SeO₂ in Ama2 (start: r²SCAN) was studied in GW (G0W0 from r2SCAN), where its computed band gap equals 5.62 eV.

w-BN was studied in GW (G0W0 from r2SCAN), where its computed band gap equals 7.37 eV. As measured, BN (phase not stated) has a band gap of 6.0 eV.

Within r2SCAN+rVV10, LaYAs₄ in Cc is found to have a computed band gap of 0.79 eV.

Within r²SCAN, CaRh₂O₄ in Pmmn is found to have a computed band gap of 1.61 eV.